Calculated properties

At the r2SCAN level, triclinic Ac2Si2S7 (P-1) shows an atomic volume of 24.3 Å3/atom.
According to r2SCAN with independent particles and HSE06's gap, rhombohedral lanthanum yttrium oxide (R-3) (gap: HSE06, wavelength: 589, thickness: 500) has a variation of the optical absorption onset with polarisation of 0.04 eV, an optical absorption coefficient α at 589 nm of 0.00 per μm, a maximum theoretical power conversion efficiency (PCE) of a solar absorber layer 500 nm thick of 0.0 %, a high-frequency dielectric constant ε_∞ in the independent-particle approximation of 3.70 and an Abbe no. of 39.7.
According to RPBE, a (110) slab of NaCl-type tin selenide has a DFT (RPBE) adsorption energy for H* of 1.26 eV.
According to r2SCAN, a (10-1) slab of monoclinic WTiKCs4O3F9 (Pm) has a surface formation energy of 0.21 J m-2.